| formula | symmetry | theory | rigidity modulus [GPa] | E [GPa] | experimental value |
|---|---|---|---|---|---|
| ErNiAl₄ intermetallic | Cmcm | r2SCAN | 67.5 | 166 | - |
| lutetium iridium boride (LuIr₃B₂) | P6/mmm | r2SCAN | 135.5 | 348 | - |
| Na2Mn3O7 | P-1 | r2SCAN+U | 34 | 90 | - |
| TlSnSbO₆ | P-42₁m | r2SCAN+rVV10 | 72 | 191 | - |
| WRe₂Ni₂Os intermetallic | P2₁/m | r2SCAN | 147 | 385 | - |
| FeScF6 | R-3 | r2SCAN | 29.7 | 55 | - |
| Y₂PtAu₄In intermetallic | R3m | r2SCAN | 20 | 57 | - |
| post-perovskite CaPtO₃ | - | r2SCAN+rVV10 | 83 | 215 | - |
| TlSbO₃ | P-31c | r2SCAN+rVV10 | 26 | 65 | - |
| nickel palladium arsenide (Ni₂Pd₄As₃) | Amm2 | r2SCAN | 22 | 63 | - |
| cobalt zinc germanide (CoZnGe) | Fddd | r2SCAN | 56 | 146 | - |
| Na3H(OH)2 | Ama2 | PBE | 8.8 | 22 | - |
| Y2Sc6O3 | I4/mmm | r2SCAN | 40 | 102 | - |
| FePd₂Cu₂Be₅ intermetallic | P4/mmm | r2SCAN | 79 | 203 | - |
| cadmium telluride (CdTe) | P-3m1 | r2SCAN+rVV10 | 10 | 26.1 | CdTe (F-43m): shear modulus 14.2 GPa, Young's modulus 36.5 GPa |
| half-Heusler ZrCoBi | - | r2SCAN | 70 | 178 | - |
| L12 TaCo3 | Pm-3m | PBE | 141.3 | 356 | - |
| Sc₂MgAl intermetallic | Fm-3m | r2SCAN | 47 | 115 | - |
| LaAgAu intermetallic | Imm2 | r2SCAN | 15 | 41 | - |
| TaV₂B₄S | P-6m2 | r2SCAN | 194 | 465 | - |
| NiSiS | P213 | PBE | 84 | 206 | - |
| AgAuIn₆Bi₂ intermetallic | P4mm | r2SCAN | 14 | 38 | - |
| hexagonal Laves phase WBe₂ | - | r2SCAN | 185 | 438 | - |
| cerium vanadate (CeVO₄) | I4₁/amd | PBE | 40.2 | 106 | - |